Calculated properties

Q: What does r2SCAN+rVV10 give for BiAlO3 with the perovskite structure (R3c, stress-free) (remark: not checked against measurements)?
A: The fractional contribution of oxygen to the valence band edge is 0.83, the fractional contribution of bismuth to the valence band edge is 0.17, the normalised weight w_Bi at the conduction band edge is 0.69 and the normalised weight w_O at the conduction band edge is 0.31.

Q: What does r2SCAN+rVV10 give for rock-salt BaO (stress-free, space group Fm-3m) (remark: not checked against measurements)?
A: The fractional contribution of oxygen to the valence band edge is 0.85, the fractional contribution of barium to the valence band edge is 0.15 and the normalised weight w_Ba at the conduction band edge is 0.97.

Q: What does r2SCAN+rVV10 give for a rutile-based superlattice of TiO2 and ZrO2 layered parallel to the (001) plane (1 and 1 cation planes in turn, stress-free, space group Cmc21) (remark: not checked against measurements)?
A: The fractional contribution of oxygen to the valence band edge is 0.99, the normalised weight w_Ti at the conduction band edge is 0.80, the normalised weight w_Zr at the conduction band edge is 0.13 and the normalised weight w_O at the conduction band edge is 0.07.

Task: estimate the r2SCAN+rVV10 result for TiO2 anatase (biaxially strained (001) film, ε = -0.5%, space group I41/amd) (remark: not checked against measurements).
Answer: fractional contribution of oxygen to the valence band edge 0.98 and normalised weight w_Ti at the conduction band edge 0.98

Task: estimate the r2SCAN+rVV10 result for rutile TiO2 with 2 Al_Ti and 1 V_O per 16-f.u. cell (lowest-energy config. found, (101) film strained to match IrO2, s.g. Cm) (remark: not checked against measurements; the rutile cell can't hold a distortion that may lower it; functionals give different space groups; for one orientation of the dopants).
Answer: fractional contribution of oxygen to the valence band edge 0.98, normalised weight w_Ti at the conduction band edge 0.95 and normalised weight w_O at the conduction band edge 0.05

Task: estimate the r2SCAN+rVV10 result for BaTiO3 (perovskite, 8 f.u.) with 1 Ga-for-Ti and 1 Nb-for-Ti substitutions (lowest-energy configuration in the search, zero-stress geometry, symmetry Cm) (remark: not checked against measurements).
Answer: fractional contribution of oxygen to the valence band edge 0.99, normalised weight w_Ti at the conduction band edge 0.69, normalised weight w_Nb at the conduction band edge 0.21 and normalised weight w_O at the conduction band edge 0.09

Q: What does r2SCAN+rVV10 give for anatase TiO2 with 4 In for Ti and 4 Ta for Ti in 8 formula units (lowest arrangement found, stress-free, space group P2/c) (remark: not checked against measurements)?
A: The fractional contribution of oxygen to the valence band edge is 0.96, the normalised weight w_Ta at the conduction band edge is 0.62, the normalised weight w_In at the conduction band edge is 0.31 and the normalised weight w_O at the conduction band edge is 0.07.

Task: estimate the r2SCAN+rVV10 result for the anatase polymorph of TiO2 with 2 In and 2 Ta incorporated substitutionally at Ti sites for every 8 formula units (lowest-energy configuration found, relaxed to zero stress, space group P-1) (remark: not checked against measurements).
Answer: fractional contribution of oxygen to the valence band edge 0.95, normalised weight w_Ti at the conduction band edge 0.95 and normalised weight w_O at the conduction band edge 0.05

Q: What does r2SCAN+rVV10 give for a rutile-based superlattice of TiO2 and HfO2 layered parallel to the (001) plane (2/2 cation-plane stacking, zero stress, I-4 symmetry) (remark: not checked against measurements; functionals give different space groups)?
A: The fractional contribution of oxygen to the valence band edge is 0.99 and the normalised weight w_Ti at the conduction band edge is 0.94.

Q: What does r2SCAN+rVV10 give for perovskite-phase CaTiO3 with La occupying 1 of the Ca sites and Al occupying 1 of the Ti sites in 8 formula units (SG P1, 1 SQS cell, unstressed) (remark: not checked against measurements)?
A: The fractional contribution of oxygen to the valence band edge is 0.95 and the normalised weight w_Ti at the conduction band edge is 0.94.

Task: estimate the r2SCAN+rVV10 result for perovskite BaTiO3 with 7 Ti replaced by Hf in a supercell of 8 formula units (one quasi-random cell, stress-free, space group Pm-3m) (remark: not checked against measurements).
Answer: fractional contribution of oxygen to the valence band edge 0.99, normalised weight w_Ti at the conduction band edge 0.72, normalised weight w_Hf at the conduction band edge 0.20 and normalised weight w_O at the conduction band edge 0.07

Task: estimate the r2SCAN+rVV10 result for the RP-type layered perovskite Ba4Hf3O10 (I4/mmm, stress-free) (remark: not checked against measurements).
Answer: fractional contribution of oxygen to the valence band edge 0.99, normalised weight w_Hf at the conduction band edge 0.88 and normalised weight w_Ba at the conduction band edge 0.08